DFT results

Ga2AlNP2 (I-4m2, No. 119) (+3% uniaxial strain along [001]) was studied in MS-PBEl, where its energy relative to the unstrained structure equals 4.523 meV per atom and its σ (uniaxial, tension positive) equals 3.136 GPa.

AlSiP (R3m, No. 160) (+2.25% biaxial strain in the (11-20) plane) was studied in PET-MAD-S 1.6 (machine-learned potential), where its energy relative to the unstrained structure equals 11.21 meV per atom and its average of the two in-plane principal stresses (tension taken as positive) equals 3.804 GPa.

Within vdW-DF2, the lithium tantalum niobium oxide Li2TaNbO6 (Amm2, No. 38) (+1% biaxial strain in the (001) plane, other dimensions held) is found to have an energy relative to the unstrained structure of 1.749 meV per atom and an average of the two in-plane principal stresses (tension taken as positive) of 1.865 GPa.

Within DFT-PBEsol, wurtzite BP (+1.5% biaxial strain in the (10-10) plane, other dimensions held) is found to have an energy relative to the unstrained structure of 7.241 meV per atom and an average of the two in-plane principal stresses (tension taken as positive) of 6.551 GPa.

CdPb2S3 (Immm) (+1.6% biaxial strain in the (001) plane) was studied in DFT (r2SCAN), where its energy relative to the unstrained structure equals 4.270 meV per atom and its average of the two in-plane principal stresses (tension taken as positive) equals 1.706 GPa.

ordered In0.5Al0.5P (P-4m2, No. 115) (+3% biaxial strain in the (001) plane) was studied in DFT (r2SCAN), where its energy relative to the unstrained structure equals 13.94 meV per atom and its average of the two in-plane principal stresses (tension taken as positive) equals 3.165 GPa.

the indium tungsten oxide In6WO12 (R-3, No. 148) (+1.5% biaxial strain in the (0001) plane) was studied in PET-OMAD-S+D3(BJ) (machine-learned potential), where its energy relative to the unstrained structure equals 4.329 meV per atom and its average of the two in-plane principal stresses (tension taken as positive) equals 3.717 GPa.

Within r2SCAN+D3(BJ), Hf2PtSe3STe2 (Cm) (+3% biaxial strain in the (001) plane, other dimensions held) is found to have an energy relative to the unstrained structure of 17.85 meV per atom and an average of the two in-plane principal stresses (tension taken as positive) of 3.564 GPa.

Within DFT-PBEsol, Ca3Sn2PbTe6 (C2/m) (-0.5% biaxial strain in the (001) plane) is found to have an energy relative to the unstrained structure of 0.439 meV per atom and an average of the two in-plane principal stresses (tension taken as positive) of -0.447 GPa.

Within hybrid DFT (HSE06), Cu2HgGeS2Te2 (Fmm2, No. 42) (-0.8% biaxial strain in the (010) plane) is found to have an energy relative to the unstrained structure of 1.038 meV per atom and an average of the two in-plane principal stresses (tension taken as positive) of -0.850 GPa.

In4As2PSb (I-4, No. 82) (+2% biaxial strain in the (001) plane, other dimensions held) was studied in hybrid DFT (HSE06), where its energy relative to the unstrained structure equals 8.927 meV per atom and its average of the two in-plane principal stresses (tension taken as positive) equals 2.554 GPa.

HfMoSi2C4 (P3m1, No. 156) (+2% biaxial strain in the (0001) plane) was studied in DFT-PBEsol, where its energy relative to the unstrained structure equals 11.44 meV per atom and its average of the two in-plane principal stresses (tension taken as positive) equals 7.229 GPa.

Within DFT-PBEsol, the strontium aluminum carbide SrAl2C2 (P-3m1, No. 164) (-0.5% biaxial strain in the (0001) plane) is found to have an energy relative to the unstrained structure of 0.738 meV per atom and an average of the two in-plane principal stresses (tension taken as positive) of -1.554 GPa.

Within DFT (LDA), HfTi2SiC4 (P3m1, No. 156) (+1.6% biaxial strain in the (0001) plane) is found to have an energy relative to the unstrained structure of 4.238 meV per atom and an average of the two in-plane principal stresses (tension taken as positive) of 3.472 GPa.

RbGeSbBr6 (P312, No. 149) (-1% uniaxial strain along [0001]) was studied in DFT-PBEsol, where its energy relative to the unstrained structure equals 0.058 meV per atom and its σ (uniaxial, tension positive) equals -0.051 GPa.

Within DFT (r2SCAN), ZnTe (F-43m) (-0.8% uniaxial strain along [111]) is found to have an energy relative to the unstrained structure of 0.473 meV per atom and a σ (uniaxial, tension positive) of -0.662 GPa.

CaO2 (C2/c) (-3% biaxial strain in the (001) plane) was studied in DFT-PBEsol, where its energy relative to the unstrained structure equals 15.14 meV per atom and its average of the two in-plane principal stresses (tension taken as positive) equals -6.545 GPa.

Mg4CuGa (I422) (-3% biaxial strain in the (100) plane) was studied in HSE03 (remark: doubtful), where its energy relative to the unstrained structure equals 2.474 meV per atom.

the lanthanum lutetium oxide La3LuO6 (P3m1, No. 156) (+3.6% uniaxial strain along [0001]) was studied in r2SCAN+D3(BJ), where its energy relative to the unstrained structure equals 6.250 meV per atom and its σ (uniaxial, tension positive) equals 3.682 GPa.

Within DFT (r2SCAN), Mg2SeTe (R-3m) (-1.6% biaxial strain in the (0001) plane) is found to have an energy relative to the unstrained structure of 4.863 meV per atom and an average of the two in-plane principal stresses (tension taken as positive) of -2.127 GPa.

wurtzite CdO (P6_3mc, No. 186) (+2% uniaxial strain along [1-100], other dimensions held) was studied in DFT (r2SCAN), where its energy relative to the unstrained structure equals 2.732 meV per atom and its σ (uniaxial, tension positive) equals 2.858 GPa.

Si2CN4 (Aea2, No. 41) (+1% biaxial strain in the (001) plane) was studied in DFT (r2SCAN), where its energy relative to the unstrained structure equals 3.541 meV per atom and its average of the two in-plane principal stresses (tension taken as positive) equals 4.295 GPa.

Within DFT (r2SCAN), the magnesium zinc oxide MgZn2O3 (I-4m2, No. 119) (+2% biaxial strain in the (001) plane, other dimensions held) is found to have an energy relative to the unstrained structure of 8.399 meV per atom and an average of the two in-plane principal stresses (tension taken as positive) of 5.610 GPa.

Within PET-OMAD-S+D3(BJ) (machine-learned potential), Ga2AsSb (P-4m2) (+2.25% biaxial strain in the (001) plane, other dimensions held) is found to have an energy relative to the unstrained structure of 9.875 meV per atom and an average of the two in-plane principal stresses (tension taken as positive) of 2.727 GPa.

Within MACE-MPA-0 (machine-learned potential), L12 TiIr3 (Pm-3m) (+2% biaxial strain in the (111) plane, other dimensions held) is found to have an energy relative to the unstrained structure of 25.58 meV per atom and an average of the two in-plane principal stresses (tension taken as positive) of 13.22 GPa.

Within GFN1-xTB (tight binding), the indium gallium aluminum nitride InGa3AlN5 (R3m, No. 160) (+1.6% biaxial strain in the (0001) plane) is found to have an energy relative to the unstrained structure of 3.977 meV per atom and an average of the two in-plane principal stresses (tension taken as positive) of 2.835 GPa.

intermetallic Ta4AlW5 (P4/mmm, No. 123) (-1% biaxial strain in the (001) plane) was studied in SevenNet-0 (machine-learned potential), where its energy relative to the unstrained structure equals 1.764 meV per atom and its average of the two in-plane principal stresses (tension taken as positive) equals -1.603 GPa.

Within hybrid DFT (HSE06), In2Al2NP3 (Amm2) (-3% biaxial strain in the (001) plane) is found to have an energy relative to the unstrained structure of 14.54 meV per atom and an average of the two in-plane principal stresses (tension taken as positive) of -3.818 GPa.

Mo3S3Se2Te (Cm) (+0.75% biaxial strain in the (001) plane) was studied in r2SCAN+D3(BJ), where its energy relative to the unstrained structure equals 1.622 meV per atom and its average of the two in-plane principal stresses (tension taken as positive) equals 1.704 GPa.

Within rSCAN, Ca2SnSe2S (Imm2, No. 44) (+0.75% biaxial strain in the (001) plane) is found to have an energy relative to the unstrained structure of 0.877 meV per atom and an average of the two in-plane principal stresses (tension taken as positive) of 0.777 GPa.

PbCO2Cl (C2/m, No. 12) (+2% biaxial strain in the (010) plane, other dimensions held) was studied in DFT-PBEsol, where its energy relative to the unstrained structure equals 3.098 meV per atom and its average of the two in-plane principal stresses (tension taken as positive) equals 1.314 GPa.

CdZnIn4O8 (R3m) (-0.8% biaxial strain in the (0001) plane) was studied in DFT-PBEsol, where its energy relative to the unstrained structure equals 1.309 meV per atom and its average of the two in-plane principal stresses (tension taken as positive) equals -1.988 GPa.